When CH$_3$CH(CH$_3$)OH* → CH$_3$C(CH$_3$)OH* + H* on Ru(0001) precovered with 1.3 dmbd nm⁻² (1.59 nm² cell, dmbd: 2,3-dimethylbutadiene) is calculated with harmonic transition-state theory on optB88-vdW//rev-vdW-DF2 (remark: the same calculation in rev-vdW-DF2 missed its lab check on clean surfaces' barriers; may be too fast, as any rise to the separated fragments isn't counted), the lg(k$_{fwd}$/s⁻¹) at 200 °C is 5.5, the lg(k$_{fwd}$/s⁻¹) at 300 °C is 6.7 and the lg(k$_{fwd}$/s⁻¹) at 400 °C is 7.6.
When the reaction Rh(chd)* → Rh(cyclo[CH2CHCHCHCHCH])* + H* on Rh(100) (chd: 1,3-cyclohexadiene) is calculated with harmonic transition-state theory on optB88-vdW//rev-vdW-DF2 (remark: the same calculation in rev-vdW-DF2 missed its lab check on barriers), the lg(k$_{fwd}$/s⁻¹) at 200 °C is 5.3, the lg(k$_{fwd}$/s⁻¹) at 300 °C is 6.6 and the lg(k$_{fwd}$/s⁻¹) at 400 °C is 7.6.
We ran harmonic transition-state theory on optB88-vdW//rev-vdW-DF2 on (CH$_3$)$_3$CNH$_2$* dissociation to (CH$_3$)$_3$CNH* + H* on I/Mo(110) with 5.3 I atoms/nm² (1.12 nm² surface supercell) (remark: the same calculation in rev-vdW-DF2 missed its lab check on clean surfaces' barriers; the layer rearranges into a higher form than its reference, and a lower one may exist; may be too fast, as any rise to the separated fragments isn't counted) and found that its lg(k$_{fwd}$/s⁻¹) at 200 °C is 3.9, its lg(k$_{fwd}$/s⁻¹) at 300 °C is 5.5 and its lg(k$_{fwd}$/s⁻¹) at 400 °C is 6.7.
When (CH3)2NNH2* dissociation to CH3N(CH2)NH2* + H* on CH2CHCH2/Ir(111) with 2.9 CH2CHCH2 species/nm² (slab area 1.03 × 10⁻¹⁴ cm² per cell) is calculated with harmonic transition-state theory on RPBE//rev-vdW-DF2 (remark: the layer rearranges into a higher form than its reference, and a lower one may exist; may be too fast, as any rise to the separated fragments isn't counted; the reactant is unbound in this method, so this means little), the lg(k$_{fwd}$/s⁻¹) at 200 °C is 7.6, the lg(k$_{fwd}$/s⁻¹) at 300 °C is 8.6 and the lg(k$_{fwd}$/s⁻¹) at 400 °C is 9.3.